Computed values

According to r²SCAN, MnRh4Zn5 (C2/m) has an elastic constant (C11) of 234 GPa, an elastic constant (C12) of 142 GPa, an elastic constant (C13) of 126 GPa, an elastic constant (C22) of 293 GPa, an elastic constant (C23) of 81.2 GPa and an elastic constant (C33) of 310 GPa. At the r²SCAN level, Ca3Pd2Zn7 intermetallic (R-3m) shows an elastic constant (C11) of 101 GPa, an elastic constant (C12) of 49.6 GPa, an elastic constant (C13) of 47.2 GPa, an elastic constant (C33) of 126 GPa, an elastic constant (C44) of 26.5 GPa and an elastic constant (C14) of 2.0 GPa. According to r²SCAN, La6N2Se3S (C2/m) has an elastic constant (C46) of 18.3 GPa. According to r²SCAN, ordered Mn2Se2.5S0.5 (C2/m) has an elastic constant (C46) of -3.4 GPa. At the r²SCAN level, TiMn12 intermetallic (P-4m2) shows an elastic constant (C11) of 166 GPa, an elastic constant (C12) of 5.0 GPa, an elastic constant (C13) of 32.0 GPa, an elastic constant (C33) of 136 GPa, an elastic constant (C44) of 69.1 GPa and an elastic constant (C66) of 41.7 GPa. At the r²SCAN+rVV10 level, C17H18O3 (P-1) shows an elastic constant (C45) of 0.2 GPa, an elastic constant (C46) of 1.5 GPa and an elastic constant (C56) of 0.4 GPa. According to r²SCAN, ZrFe4Al8 intermetallic (I4/mmm) has an elastic constant (C11) of 294 GPa, an elastic constant (C12) of 42.1 GPa, an elastic constant (C13) of 42.6 GPa, an elastic constant (C33) of 307 GPa, an elastic constant (C44) of 74.0 GPa and an elastic constant (C66) of 85.4 GPa. According to r²SCAN, La2Ni4Al5 intermetallic (Fmmm) has an elastic constant (C44) of 70.1 GPa, an elastic constant (C55) of 66.0 GPa and an elastic constant (C66) of 51.2 GPa. According to r²SCAN, HfNb8 intermetallic (C2/m) has an elastic constant (C46) of -3.8 GPa. At the r²SCAN level, silver zirconium fluoride (Ag2ZrF7) (C2/c) (remark: elastically unstable) shows an elastic constant (C11) of 198 GPa, an elastic constant (C12) of 87.5 GPa, an elastic constant (C13) of 35.2 GPa, an elastic constant (C22) of 125 GPa, an elastic constant (C23) of 40.4 GPa and an elastic constant (C33) of 97.4 GPa. At the r²SCAN level, CaAgSn intermetallic (P-6m2) shows an elastic constant (C11) of 122 GPa, an elastic constant (C12) of 49.2 GPa, an elastic constant (C13) of 26.4 GPa, an elastic constant (C33) of 61.5 GPa and an elastic constant (C44) of 32.8 GPa. According to r²SCAN+rVV10, SrCaPdZn intermetallic (R3m) has an elastic constant (C11) of 63.4 GPa, an elastic constant (C12) of 36.5 GPa, an elastic constant (C13) of 14.9 GPa, an elastic constant (C33) of 32.2 GPa, an elastic constant (C44) of 8.3 GPa and an elastic constant (C14) of 3.1 GPa.